We ran r²SCAN ΔSCF on r²SCAN+rVV10 geometries on an N atom (in C9H17N2Zr; bonded to 2 C and Zr; one of 2 alike) of the adsorbed product of the step O-H* + ZrCp(NMe2)3 → O-Zr(C5H5)(NMe2)2* + HNMe2 on hydroxyl-covered α-Al2O3(0001) bearing 5.1 bridging and 5.1 terminal OH per nm² (coverage 0.73 × 10¹⁴ cm⁻²) (remark: not checked against measurements; the product may have lower forms) and found that its N 1s core-level binding-energy shift relative to N bonded to 2 C and Zr in gaseous ZrCp(NMe2)3, averaged over 3 such atoms is 1.09 eV, its initial-state part of the N 1s shift (relative to N bonded to 2 C and Zr in gaseous ZrCp(NMe2)3, a mean over 3 such atoms) is 1.74 eV and its final-state (screening) part of the N 1s shift (relative to N bonded to 2 C and Zr in gaseous ZrCp(NMe2)3, a mean over 3 such atoms) is -0.65 eV. When an N atom (bonded to 1 H at 1.01 Å and 2 Si at 1.71 to 1.75 Å; 5.1 Å from the defect's centre; 2.9 Å into the amorphous Si3N4 from the other interface) at an N vacancy (charge 0; spin moment 1 μB; 5.8 Å into the amorphous Si3N4 from the interface) in a stack of SiO2 on the Si3N4 substrate is calculated with PBEsol ΔSCF on HSE06 geometries (remark: atoms' shifts narrowly missed their lab check; one small model of the interface; the mean of any spin-split line; atoms move off their sites; a lower structure may be missing), the ΔEB(N 1s) referenced to the average line position inside the a-Si3N4 layer without the defect is 0.42 eV. When an N atom (bonded to 2 C and Sn; one of 3 alike) of intact adsorbed Sn(NMe2)4 on α-cristobalite SiO2(101) slab with a surface F density of 4.9 atoms/nm² (coverage 0.61 × 10¹⁴ cm⁻²) is calculated with PBEsol ΔSCF on r²SCAN+rVV10 geometries (remark: not checked against measurements), the N 1s XPS peak shift in binding energy, referenced to the N site bonded to 2 C and Sn in the gas-phase TDMASn precursor is 0.74 eV. When the Be_i–Be_Ga complex in α-GaN (charge +1, atom: N with 2 Be at 1.77 to 1.85 Å and 3 Ga at 2.01 to 2.05 Å, 1.8 Å from the defect) is calculated with r²SCAN ΔSCF (remark: such values missed their lab check), the N 1s BE shift vs. pristine crystal is 0.74 eV, the initial-state contribution to the N 1s core-level shift relative to the perfect crystal is 0.74 eV and the final-state term of the N 1s CLS (referenced to the defect-free bulk) is 0.00 eV. When an N atom (bonded to 2 Si at 1.64 to 1.66 Å with an angle of 152°; 0.0 Å from the defect's centre; 3.5 Å into the amorphous Si3N4 from the interface at the N face (000-1) of Al0.25Ga0.75N) at an N dangling bond (backed by two Si) (charge -1; 3.5 Å into the amorphous Si3N4 from the interface at the N face (000-1) of Al0.25Ga0.75N) in a stack of Si3N4 on polar-face Al0.25Ga0.75N is calculated with PBEsol ΔSCF on HSE06 geometries (remark: atoms' shifts narrowly missed their lab check; one small model of the interface), the defect-induced shift in the N 1s binding energy of the same atom is -2.38 eV, the N 1s core-level shift in the initial-state approximation, with respect to the same atom in the absence of the defect is -2.00 eV and the screening part of the defect-induced N 1s core-level shift (same atom, with vs. without the defect) is -0.38 eV. When an N atom (bonded to 3 Si at 1.67 to 1.73 Å; 4.3 Å from the defect's centre; 3.7 Å into the amorphous Si3N4 from the other interface) at interstitial H (charge -1; 4.6 Å into the amorphous Si3N4 from the interface) in a stack of Si3N4/Si(001) interface is calculated with r²SCAN ΔSCF on HSE06 geometries (remark: atoms' shifts narrowly missed their lab check; one small model of the interface), the defect-induced shift in the N 1s binding energy of the same atom is -0.16 eV. We ran r²SCAN ΔSCF on r²SCAN+rVV10 geometries on an N atom (in C9H24N3Zr; bonded to 2 C and Zr, and to 2 Mo of the surface) of reacted Zr(NEtMe)4 (split into C9H24N3Zr (on Mo and O) and C3H8N (on Mo)) on Mo(110) slab with a p(2×1) array of O adatoms in threefold-coordinated hollows (½ monolayer) (coverage 0.55 × 10¹⁴ cm⁻²) (remark: not checked against measurements; other products may be lower) and found that its core-level N 1s binding-energy shift (relative to N bonded to 2 C and Zr in gaseous Zr(NEtMe)4, after adding the adsorbate-free surface's work function) is 0.94 eV, its initial-state part of the N 1s shift (relative to N bonded to 2 C and Zr in gaseous Zr(NEtMe)4, after adding the adsorbate-free surface's work function) is 3.13 eV and its final-state (screening) part of the N 1s shift (relative to N bonded to 2 C and Zr in gaseous Zr(NEtMe)4, after adding the adsorbate-free surface's work function) is -2.19 eV. When an N atom (bonded to 3 Ga at 1.91 to 1.95 Å and 1 Al at 1.92 Å; 2.3 Å from the defect's centre; 6.1 Å into the Al0.25Ga0.75N from the interface at the Ga face (0001) of GaN) at interstitial H (charge -1; 4.8 Å into the Al0.25Ga0.75N from the interface at the Ga face (0001) of GaN) in a stack of pseudomorphic Al0.25Ga0.75N on GaN(0001) is calculated with r²SCAN ΔSCF on HSE06 geometries (remark: atoms' shifts narrowly missed their lab check; one small model of the interface; the alloy is an ordered stand-in; includes this model's interface dipole), the N 1s binding energy shift referenced to the average in the interior of defect-free GaN is -0.63 eV. We ran r²SCAN ΔSCF on r²SCAN+rVV10 geometries on an N atom (bonded to 2 C and Hf; one of 3 alike) of intact adsorbed Hf(NMe2)4 on Si0.5Ge0.5(100) with all dimers as OH–Si–Ge–H, alternating in orientation along the row (coverage 0.82 × 10¹⁴ cm⁻²) (remark: not checked against measurements; one random arrangement of the alloy; at best metastable, as a reacted form is lower) and found that its core-level shift (CLS) of N 1s referenced to the N atom with 2 C and one Hf as nearest neighbors in an isolated Hf(NMe2)4 molecule is -0.60 eV, its initial-state contribution to ΔCEBE(N 1s) w.r.t. N bonded to 2 C and Hf in an isolated Hf(NMe2)4 molecule is 0.45 eV and its final-state contribution to the N 1s binding energy shift relative to N bonded to 2 C and Hf in gas-phase Hf(NMe2)4 is -1.05 eV. When an N atom (bonded to 1 O at 1.48 Å and 3 Ga at 1.95 to 1.99 Å; 0.0 Å from the defect's centre; 0.9 Å into the GaN from the interface at the N face (000-1) of GaN) at an N dangling bond (backed by three Ga) (charge +1; 0.9 Å into the GaN from the interface at the N face (000-1) of GaN) in a stack of HfO2/GaN(0001) interface is calculated with HSE06 ΔSCF (remark: atoms' shifts narrowly missed their lab check; one small model of the interface; the defect has rebonded away from its first site), the defect-induced shift in the N 1s binding energy of the same atom is 1.40 eV. We ran RPBE ΔSCF on r²SCAN+rVV10 geometries on an N atom (in C2H5N; bonded to 2 C, and to 2 Ir of the surface) of the adsorbed product of the step NMe2* → MeN=CH2* + H* (earlier: NMe2 is adsorbed alone) on pristine Ir(111) (coverage 0.98 × 10¹⁴ cm⁻²) (remark: not checked against measurements; the product may have lower forms) and found that its core-level N 1s binding-energy shift (relative to N bonded to H and 2 C in gaseous HNMe2, after adding the adsorbate-free surface's work function) is -0.90 eV. We ran HSE06 ΔSCF on r²SCAN+rVV10 geometries on an N atom (in a molecule with no bond to the surface; bonded to N and C; accepting an H bond from O) of intact adsorbed benzotriazole on dimerized Si(100) (2×1) fully covered by OH/H pairs, one per dimer, with the OH groups in line along one side of the row (coverage 0.85 × 10¹⁴ cm⁻²) (remark: not checked against measurements; the surface is metastable, as it has a lower form; less sure, as electrons probably drifted into a level that the hole pulls down) and found that its core-level N 1s binding-energy shift (relative to N bonded to N and C in gaseous benzotriazole) is -0.29 eV. When a surface N atom (bonded to 3 Al, and to Ru of the adsorbate; level with the adsorbate-free surface's top heavy atom; one of 2 alike) beside adsorbed RuCp2 (with a ligand detached from its metal) on bare AlN(10-10) (coverage 1.08 per nm²) is calculated with HSE06 ΔSCF on r²SCAN+rVV10 geometries (remark: its lab check passed, but had no case like this; partly dissociated, with a bond stretched by over 18%), the EB(N 1s) − EB(substrate N 1s) is -0.28 eV. When an N atom (bonded to 2 C and Ta) of intact adsorbed Ta(NtBu)(NEt2)3 on bare Pnma-NiSi(010) (shortest cell edge along b) (coverage 0.44 × 10¹⁴ cm⁻²) is calculated with RPBE ΔSCF on r²SCAN+rVV10 geometries (remark: not checked against measurements; the thin slab distorts; the surface is metastable, as it has a lower form), the core-level N 1s binding-energy shift (relative to N bonded to 2 C and Ta in gaseous Ta(NtBu)(NEt2)3, after adding the adsorbate-free surface's work function) is 0.40 eV. When an N atom (bonded to 2 H and N) of intact adsorbed N2H4 on beta-Si3N4 (0001) (clean surface) (coverage 0.67 × 10¹⁴ cm⁻²) is calculated with HSE06 ΔSCF on r²SCAN+rVV10 geometries (remark: not checked against measurements; the surface is metastable, as it has a lower form), the N 1s binding energy shift relative to N bonded to 2 H and N in gas-phase N2H4 is 0.44 eV. When an N atom (in C2H6N; bonded to 2 C, and to Ti of the surface) of the adsorbed product of the step Sn(NMe2)4 → Sn(NMe2)3* + NMe2* on pristine TiN(100) (coverage 0.86 × 10¹⁴ cm⁻²) is calculated with PBEsol ΔSCF on r²SCAN+rVV10 geometries (remark: not checked against measurements; the product may have lower forms; the hole is probably overscreened in this small cell), the work-function-corrected N 1s binding energy shift (adsorbate-free surface Φ added) from N bonded to 2 C and Sn in tetrakis(dimethylamido)tin(IV) vapour is -2.61 eV.